DFT results

When an O atom (bonded to 4 In at 2.09 to 2.48 Å) in amorphous In-Ga oxide (In:Ga = 3:1) (defect-free, quenched sample 4) is calculated with r²SCAN (remark: such values missed their lab check; a learned potential made the glass), the ¹⁷O C_Q is 3.45 MHz and the quadrupolar asymmetry is 0.71. When an O atom (bonded to 1 In and 2 Ga; 3.04 Å from the defect) at an O vacancy holding one H (charge +1; as H on metal; the missing O was bonded to 2 In and 1 Ga; nearest metals In at 1.9 Å, In at 2.1 Å, Ga at 2.6 Å, Ga at 3.1 Å and Ga at 3.3 Å) in amorphous In-Ga-O with In:Ga = 2:1 is calculated with r²SCAN (remark: such values missed their lab check; a learned potential made the glass), the ¹⁷O C_Q is 5.28 MHz and the quadrupolar asymmetry is 0.27. We ran LAK on r²SCAN geometries on an O atom (bonded to 1 In, 1 Ga and 1 Zn; to 1 In, 1 Ga and 2 Zn without the defect; 2.37 Å from the defect) at an O vacancy (charge +2; the missing O was bonded to 2 In and 2 Zn; nearest metals Zn at 2.4 Å, In at 2.4 Å, In at 2.4 Å, Zn at 2.9 Å and Zn at 3.4 Å) in a-InGaZnO (In:Ga:Zn = 1:1:4) (remark: such values missed their lab check; a learned potential made the glass) and found that its ¹⁷O C_Q is 4.85 MHz. When an O atom (bonded to 1 In and 3 Zn at 1.91 to 2.19 Å) in a-InGaZnO (In:Ga:Zn = 5:1:6) (quenched, defect-free, sample ID 1) is calculated with r²SCAN with semicore states (remark: such values missed their lab check; a learned potential made the glass), the ¹⁷O C_Q is 1.38 MHz. When an O atom (bonded to 2 In and 2 Zn; 3.14 Å from the defect) at an O vacancy (charge 0; the missing O was bonded to 1 Ga and 2 Zn; nearest metals Ga at 1.6 Å, Zn at 1.7 Å, Zn at 1.7 Å, Zn at 3.0 Å and Zn at 3.2 Å) in a-InGaZnO (In:Ga:Zn = 5:1:3) is calculated with HSE06 on r²SCAN geometries (remark: such values missed their lab check; a learned potential made the glass), the ¹⁷O C_Q is -2.75 MHz. We ran HSE06 on r²SCAN geometries on an O atom (bonded to 3 Ga; 3.64 Å from the defect) at interstitial H (charge +1; as a hydroxyl; nearest metals Ga at 2.4 Å, Ga at 2.5 Å, In at 2.7 Å, Ga at 2.8 Å and Ga at 3.0 Å) in amorphous In-Ga-O with In:Ga = 1:5 (remark: such values missed their lab check; a learned potential made the glass) and found that its ¹⁷O C_Q is 4.02 MHz. We ran HSE06 on r²SCAN geometries on an O atom (bonded to 1 In and 2 Ga; 3.65 Å from the defect) at an O vacancy holding two H (charge +2; as one H on metal and a hydroxyl; the missing O was bonded to 1 Ga and 2 Zn; nearest metals Ga at 2.1 Å, Zn at 2.2 Å, Zn at 2.5 Å, Zn at 3.3 Å and Ga at 3.9 Å) in amorphous InGaZnO4 of low density (5.53 g/cm³) (remark: such values missed their lab check; a learned potential made the glass) and found that its ¹⁷O C_Q is 4.65 MHz. When an O atom (bonded to 3 In and 1 Ga; 2.88 Å from the defect) at interstitial H (charge +1; as a hydroxyl; nearest metals In at 2.4 Å, In at 2.5 Å, In at 2.6 Å, Ga at 3.1 Å and In at 3.1 Å) in a-InGaZnO (In:Ga:Zn = 3:1:1) is calculated with LAK on r²SCAN geometries (remark: such values missed their lab check; a learned potential made the glass), the ¹⁷O C_Q is -3.09 MHz. When an O atom (bonded to 2 Ga and 1 Zn; 3.32 Å from the defect) at an O vacancy (charge 0; the missing O was bonded to 1 In and 2 Ga; nearest metals In at 1.4 Å, Ga at 2.0 Å, Ga at 2.5 Å, Zn at 3.5 Å and Ga at 3.5 Å) in a-InGaZnO (In:Ga:Zn = 2:3:1) is calculated with r²SCAN (remark: such values missed their lab check; a learned potential made the glass), the ¹⁷O C_Q is 5.53 MHz and the quadrupolar asymmetry is 0.45. We ran HSE06 on r²SCAN geometries on an O atom (bonded to 1 In, 1 Ga and 1 Zn; to 1 In, 2 Ga and 1 Zn without the defect; 2.27 Å from the defect) at an O vacancy (charge +2; the missing O was bonded to 1 Ga and 3 Zn; nearest metals Zn at 2.2 Å, Zn at 2.4 Å, Ga at 2.7 Å, Zn at 2.9 Å and In at 3.5 Å) in amorphous In-Ga-Zn oxide (In:Ga:Zn = 1:2:1) (remark: such values missed their lab check; a learned potential made the glass) and found that its ¹⁷O C_Q is 5.02 MHz. We ran LAK on r²SCAN geometries on an O atom (bonded to 4 In; 3.68 Å from the defect) at interstitial H (charge -1; as H on metal; nearest metals Zn at 1.6 Å, In at 2.0 Å, In at 3.3 Å, Ga at 3.4 Å and In at 3.6 Å) in amorphous In-Ga-Zn oxide (In:Ga:Zn = 2:2:1) (remark: such values missed their lab check; a learned potential made the glass; usually not the lowest form at this charge; includes a lasting rearrangement of the glass) and found that its ¹⁷O C_Q is -2.42 MHz. When an O atom (bonded to 3 In at 2.09 to 2.12 Å) in a-InGaZnO (In:Ga:Zn = 2:1:1) (quenched, defect-free, sample ID 3) is calculated with LAK on r²SCAN geometries (remark: such values missed their lab check; a learned potential made the glass), the ¹⁷O C_Q is 4.18 MHz. When an O atom (bonded to 3 Zn at 1.85 to 1.95 Å) in amorphous Ga-Zn oxide (Ga:Zn = 1:5) (defect-free, quenched sample 1) is calculated with r²SCAN (remark: such values missed their lab check; a learned potential made the glass), the ¹⁷O C_Q is 4.70 MHz and the quadrupolar asymmetry is 0.15. When an O atom (bonded to 1 Ga and 3 Zn; 3.53 Å from the defect) at interstitial H (charge -1; as a hydroxyl; nearest metals Ga at 2.4 Å, Zn at 2.4 Å, Zn at 2.7 Å, Zn at 3.1 Å and Zn at 3.2 Å) in amorphous Ga-Zn oxide (Ga:Zn = 1:1) is calculated with LAK on r²SCAN geometries (remark: such values missed their lab check; a learned potential made the glass; metals trap two of the electrons, and in HSE06 such forms are almost never as stable as charge +1; includes a lasting rearrangement of the glass), the ¹⁷O C_Q is 4.06 MHz. We ran HSE06 on r²SCAN geometries on an O atom (bonded to 4 Zn; 3.97 Å from the defect) at an O vacancy (charge 0; the missing O was bonded to 4 Zn; nearest metals Zn at 1.7 Å, Zn at 1.9 Å, Zn at 2.1 Å, Zn at 2.8 Å and Zn at 2.9 Å) in amorphous In-Zn-O with In:Zn = 1:5 (remark: such values missed their lab check; a learned potential made the glass; it may ionize in a larger cell) and found that its ¹⁷O C_Q is 2.02 MHz. We ran r²SCAN with semicore states on an O atom (bonded to 2 Ga and 1 Zn at 1.85 to 1.90 Å) in a-InGaZnO (In:Ga:Zn = 1:3:6) (quenched, defect-free, sample ID 4) (remark: such values missed their lab check; a learned potential made the glass) and found that its ¹⁷O C_Q is 4.66 MHz.